Computed values

Task: estimate the PBE+D3(BJ) result for the (100) surface of GaAl2N2As (P21) (5.2 Å film).
Answer: ionization potential 5.50 eV

Task: estimate the HSE06@PBE result for the (100) surface of HfO2 (P42/nmc) (8.9 Å film).
Answer: ionization potential 6.28 eV

Q: What does PBEsol give for a SnHfO$_{4}$(100) slab (#65) (13.4 Å thick film)?
A: The ionization potential is 7.50 eV.

Q: What does HSE06@PBE give for a 2D sheet of ε-MoO$_{3}$ (layer count 1)?
A: The ionization potential is 9.57 eV.
Experimentally, MoO3 (Pnma) has an ionisation energy of 9.5 eV.

Task: estimate the r²SCAN result for a ZrOSe(001) slab (#198) (11.6 Å thick film).
Answer: ionization potential 4.74 eV

Task: estimate the PBE result for the (110) surface of ZnO (F-43m) (9.8 Å film).
Answer: ionization potential 5.99 eV
When ZnO (P63mc) is measured, the ionisation energy is 7.82 eV (photoemission threshold).

Task: estimate the LDA result for a Ruddlesden-Popper PbBa$_{2}$O$_{4}$(001) slab (#139) (6.6 Å thick film).
Answer: ionization potential 3.55 eV

Q: What does LDA give for a sheet of BiSbSeTe2 (R3m) (3 layers) (remark: doubtful)?
A: The ionization potential is 5.07 eV.

Q: What does vdW-DF2 give for a SrSO$_{3}$(010) slab (#11) (10.5 Å thick film)?
A: The ionization potential is 6.31 eV.

Q: What does PBE+D4 give for an AlLiS$_{2}$(11$\bar{2}$0) slab (#160) (3.8 Å thick film)?
A: The ionization potential is 6.44 eV.

Q: What does PBE+D3 give for the (11-20) surface of InAl2Sb3 (P3m1) (8.9 Å film)?
A: The ionization potential is 4.80 eV.

Q: What does HSE03 give for the (100) surface of LaCuOSe (P4/nmm) (4.0 Å film)?
A: The ionization potential is 4.47 eV.

Task: estimate the WC result for the (0001) surface of Tl6TeO6 (R-3) (11.2 Å film).
Answer: ionization potential 4.29 eV

Task: estimate the HSE06@PBE result for the (0001) surface of Ga2Se3 (P6122) (9.6 Å film).
Answer: ionization potential 6.33 eV

Q: What does revPBE give for the (11-20) surface of Al2NP (P3m1) (7.0 Å film)?
A: The ionization potential is 5.25 eV.

Task: estimate the HSE06@PBE result for a scheelite-type MoSrO$_{4}$(001) slab (6.1 Å thick film).
Answer: ionization potential 8.32 eV